Simulation summary

## the gas-phase dissociative electron attachment e⁻ + CCl2I2 → CCl2I + I⁻
PBE0-D3(BJ)//ωB97X-D3(BJ) results
remark: not checked against measurements
minimum energy thermochemically required for the reaction at 0 K: -1.46 eV

## gas-phase dissociative ionization e⁻ + TiCl2(NMe2)2 → TiCl2(NMe2)⁺ + NMe2 + 2 e⁻
B2GP-PLYP-D3(BJ)//ωB97X-D3(BJ) results
remark: not checked against measurements
minimum energy thermochemically required for the reaction at 0 K: 10.77 eV

## Cl⁻ production by DEA to gas-phase SbCl$_{2}$(SH) with SbCl(SH) as the neutral fragment
PBE0-D3(BJ)//ωB97X-D3(BJ) results
remark: not checked against measurements
minimum energy thermochemically required for the reaction at 0 K: -0.18 eV

## process e⁻ + RuCl(NH$_{2}$) → RuCl⁻ + NH$_{2}$ (DEA, gas phase)
ωB97M-V//ωB97X-D3(BJ) results
remark: not checked against measurements
minimum energy thermochemically required for the reaction at 0 K: 1.67 eV

## gas-phase dissociative ionization e⁻ + i-C4H10 → iBu⁺ (rearranged) + H + 2 e⁻, parent molecule: isobutane
B2GP-PLYP-D3(BJ)//ωB97X-D3(BJ) results
remark: this method's mean absolute error is over its lab check's limit
minimum energy thermochemically required for the reaction at 0 K: 10.68 eV

## gas-phase dissociative ionization e⁻ + Mg(vinyl)2 → Mg(vinyl) + C2H3⁺ + 2 e⁻
CCSD(T)//ωB97X-D3(BJ) results
remark: not checked against measurements
minimum energy thermochemically required for the reaction at 0 K: 11.74 eV

## dissociative electron attachment to gas-phase W(CF$_{3}$)F$_{5}$ forming CF$_{3}$⁻ and WF$_{5}$
ωB97M-V//ωB97X-D3(BJ) results
remark: not checked against measurements
minimum energy thermochemically required for the reaction at 0 K: -0.14 eV

## gas-phase dissociative electron attachment e⁻ + Hf(NMe2)2(OiPr) → Hf(NMe2)(OiPr)⁻ + NMe2
ωB97M-V//ωB97X-D3(BJ) results
remark: not checked against measurements
minimum energy thermochemically required for the reaction at 0 K: 3.61 eV

## electron-impact ion-pair formation from gas-phase Si(CF$_{3}$)F$_{2}$ producing SiF$_{2}$⁻ and CF$_{3}$⁺
r²SCAN-D4//ωB97X-D3(BJ) results
remark: not checked against measurements
minimum energy thermochemically required for the reaction at 0 K: 10.19 eV

## gas-phase dissociative electron attachment e⁻ + RuCp(allyl)(CO) → RuCp(allyl)⁻ + CO
PBE0-D3(BJ)//ωB97X-D3(BJ) results
remark: not checked against measurements
minimum energy thermochemically required for the reaction at 0 K: 1.59 eV

## the gas-phase dissociative ionization e⁻ + FeOBr → FeO⁺ + Br + 2 e⁻
r²SCAN-D4//ωB97X-D3(BJ) results
remark: not checked against measurements
minimum energy thermochemically required for the reaction at 0 K: 12.18 eV

## Co(CO)$_{2}$⁺ + SiCl$_{3}$ + 2e⁻ channel in electron ionization of gas-phase Co(SiCl$_{3}$)(CO)$_{2}$
ωB97M-V//ωB97X-D3(BJ) results
remark: not checked against measurements; a ground state's spin is unsure
minimum energy thermochemically required for the reaction at 0 K: 8.96 eV

## gas-phase dissociative ionization e⁻ + In(CH2SiMe3)Cl2 → In(CH2SiMe3)Cl⁺ + Cl + 2 e⁻
PBE0-D3(BJ)//ωB97X-D3(BJ) results
remark: not checked against measurements
minimum energy thermochemically required for the reaction at 0 K: 10.46 eV

## gas-phase dissociative electron attachment e⁻ + ZrMeCl3 → ZrMeCl2⁻ + Cl
r²SCAN-D4//ωB97X-D3(BJ) results
remark: not checked against measurements; a ground state's spin is unsure
minimum energy thermochemically required for the reaction at 0 K: 4.14 eV

## gas-phase dissociative ionization e⁻ + Si(NHtBu)2 → Si(NHtBu)⁺ + NHtBu + 2 e⁻
ωB97M-V//ωB97X-D3(BJ) results
remark: not checked against measurements
minimum energy thermochemically required for the reaction at 0 K: 10.09 eV

## dissociative electron attachment to gas-phase WO$_{2}$Cl$_{2}$ yielding WO$_{2}$Cl⁻ + Cl
PBE0-D3(BJ)//ωB97X-D3(BJ) results
remark: not checked against measurements
minimum energy thermochemically required for the reaction at 0 K: 2.17 eV

## the gas-phase dissociative ionization e⁻ + MoMeCl → MoMe⁺ + Cl + 2 e⁻
r²SCAN-D4//ωB97X-D3(BJ) results
remark: not checked against measurements
minimum energy thermochemically required for the reaction at 0 K: 11.60 eV

## gas-phase dissociative ionization e⁻ + AsH(NMe2) → As(NMe2) + H⁺ + 2 e⁻
B2GP-PLYP-D3(BJ)//ωB97X-D3(BJ) results
remark: not checked against measurements; a ground state's spin is unsure
minimum energy thermochemically required for the reaction at 0 K: 16.42 eV

## gas-phase ion-pair dissociation e⁻ + Ta(O)H$_{2}$ → Ta(O)H⁺ + H⁻ + e⁻
ωB97M-V//ωB97X-D3(BJ) results
remark: not checked against measurements; a ground state's spin is unsure
minimum energy thermochemically required for the reaction at 0 K: 10.30 eV

## gas-phase dissociative ionization e⁻ + SiMe2(nPr) → SiMe2⁺ + nPr + 2 e⁻
PBE0-D3(BJ)//ωB97X-D3(BJ) results
remark: not checked against measurements
minimum energy thermochemically required for the reaction at 0 K: 10.21 eV

## gas-phase dissociative ionization e⁻ + HfCl3(NHMe) → HfCl2(NHMe)⁺ + Cl + 2 e⁻
PBE0-D3(BJ)//ωB97X-D3(BJ) results
remark: not checked against measurements
minimum energy thermochemically required for the reaction at 0 K: 12.14 eV

## gas-phase dissociative electron attachment e⁻ + ScCl2(OMe) → ScCl(OMe)⁻ + Cl
ωB97M-V//ωB97X-D3(BJ) results
remark: not checked against measurements
minimum energy thermochemically required for the reaction at 0 K: 4.22 eV

## gas-phase ion-pair formation e⁻ + CoMe(CO)2 → Co(CO)2⁺ + CH3⁻ + e⁻
CCSD(T)//ωB97X-D3(BJ) results
remark: not checked against measurements
minimum energy thermochemically required for the reaction at 0 K: 8.84 eV

## the gas-phase dissociative ionization e⁻ + Mo(NtBu)H2 → Mo(NtBu)H + H⁺ + 2 e⁻
PBE0-D3(BJ)//ωB97X-D3(BJ) results
remark: not checked against measurements
minimum energy thermochemically required for the reaction at 0 K: 16.32 eV